formula, symmetry, system, functional, remark, computed band-gap energy [eV], observed
cubic Xe, "Fm3̄m, cubic", under 4 GPa, HSE06+D3, -, 7.55, "Xe (solid, Fm-3m) at ambient pressure: band gap 9.33 eV"
AlB2-type B₂Ta, "P6/mmm, hexagonal", "[0001] axis strained by -1.5%, remaining dimensions unchanged", WC, -, 0.00, "unstrained B2Ta (P6/mmm): band gap 0 eV (metallic, no gap)"
AgInSe2, R-3m, -1% uniaxial strain along [11-20], r2SCAN, -, 0.00, "unstrained AgInSe2 (chalcopyrite, I-42d): band gap 1.24 eV (direct)"
orthorhombic Cd₂GeP₄Sn, "Aem2, orthorhombic", -, HSE06, -, 0.89, -
tetragonal MnNiRhTa, "I4̄m2, tetragonal", cell parameters taken from TaMnIrRh, HSE06, doubtful: it relaxed to a cell whose proportions differ from the given one's by over 8%, 0.00, -
tetragonal Au₄Cd₃Nb, "P4/mmm, tetragonal", cell parameters taken from Mg₃NbAu₄, HISS, -, 0.00, -
TiCr2S6, C2/m, -0.75% uniaxial strain along [010], r²SCAN+rVV10, -, 0.00, -
SrCd2YTe4, Cmmm, -, HSE06, -, 0.00, -